Simulation summary

Ba2Cu3 (#166); MACE-MPA-0 (machine-learned potential); lowest zone-center optical phonon frequency (negative if imaginary) 56.43 cm-1
Ni3S (#12); MACE-MPA-0 (machine-learned potential); lowest zone-center optical phonon frequency (negative if imaginary) 103.1 cm-1
Cu4FeAl5 (P4/mmm); EAM (force field); lowest zone-center optical phonon frequency (negative if imaginary) 66.98 cm-1
TaCoPtAl5 (#25); PBEsol; lowest zone-center optical phonon frequency (negative if imaginary) 89.77 cm-1
W2Si3Ge (#38); PET-OMAD-S (machine-learned potential); lowest zone-center optical phonon frequency (negative if imaginary) 145.3 cm-1
Nb3Cr5 (#65); PET-OMat-S (machine-learned potential); lowest zone-center optical phonon frequency (negative if imaginary) 146.0 cm-1
Ca4ZnSe5 (#166); MACE-MPA-0 (machine-learned potential); lowest zone-center optical phonon frequency (negative if imaginary) -29.09 cm-1
ScPt2Co (P4/mmm); SevenNet-l3i5 (machine-learned potential); lowest zone-center optical phonon frequency (negative if imaginary) 99.54 cm-1
Hg4CdSe2Te3 (R3m); MACE-MPA-0 (machine-learned potential); lowest zone-center optical phonon frequency (negative if imaginary) 18.25 cm-1
Bi4SSe3Te2 (#160); PET-OMAD-S+D3(BJ) (machine-learned potential); lowest zone-center optical phonon frequency (negative if imaginary) 23.94 cm-1
VMnCoNi (Pmmm); SevenNet-0 (machine-learned potential) (remark: doubtful: it relaxed to a cell whose proportions differ from the given one's by over 8%); lowest zone-center optical phonon frequency (negative if imaginary) 20.13 cm-1
Ti5Pb3 (#193); SevenNet-0 (machine-learned potential); lowest zone-center optical phonon frequency (negative if imaginary) 41.82 cm-1
Hf3ZrS5Se3 (#156); PET-OMAD-S+D3(BJ) (machine-learned potential); lowest zone-center optical phonon frequency (negative if imaginary) 23.17 cm-1
Pt3Co7 (#38); MACE-MPA-0 (machine-learned potential); lowest zone-center optical phonon frequency (negative if imaginary) 81.56 cm-1
CoNi3Cu4 (R3m); MACE-MPA-0 (machine-learned potential); lowest zone-center optical phonon frequency (negative if imaginary) 47.20 cm-1
HfPdAu (#107); PBEsol; lowest zone-center optical phonon frequency (negative if imaginary) 121.8 cm-1
Sc4RuPd2Zn (#166); HSE06; lowest zone-center optical phonon frequency (negative if imaginary) 91.14 cm-1
Cr4Co2CAs (P-3m1); r2SCAN; lowest zone-center optical phonon frequency (negative if imaginary) 64.23 cm-1
BaCaPBr (R-3m); SevenNet-0 (machine-learned potential); lowest zone-center optical phonon frequency (negative if imaginary) 39.56 cm-1
Ge7Si5 (#6); PET-MAD-S 1.6 (machine-learned potential); lowest zone-center optical phonon frequency (negative if imaginary) 64.18 cm-1
Hf5Ag3 (#123); PET-OMat-S (machine-learned potential); lowest zone-center optical phonon frequency (negative if imaginary) 41.25 cm-1
In5P2As3 (#119); GFN1-xTB (tight binding); lowest zone-center optical phonon frequency (negative if imaginary) 12.96 cm-1
ScCsSe2O8 (#164); MACE-MPA-0 (machine-learned potential); lowest zone-center optical phonon frequency (negative if imaginary) -71.15 cm-1
PdNi6Ag2In3 (#156); PET-OMat-S (machine-learned potential); lowest zone-center optical phonon frequency (negative if imaginary) 34.04 cm-1